DFT results

We ran r2SCAN+rVV10 on a 4-atom Ta cluster on β-Si3N4(10-10) with 4.5 NH2 and 4.5 NH per nm² (lowest heaped or upright form) (remark: may include a change of the surface itself) and found that its shortest Ta-Ta distance in the cluster is 2.57 Å, its shortest distance to a surface H atom is 2.07 Å, its Bader charge transfer from the cluster to the support (positive when the cluster loses electrons) is 0.45 e, its μ_spin(cluster), Hirshfeld is 0.2 μ_B and its adhesion energy relative to the free cluster frozen in its supported geometry (positive = bound) is 3.76 eV.